DFT results

DFT (PBEsol) predicts that rhombohedral CaNbO3 (R3c, No. 161) has a lowest q = 0 optical phonon frequency ν_opt (minus sign if imaginary) of 107.0 cm-1.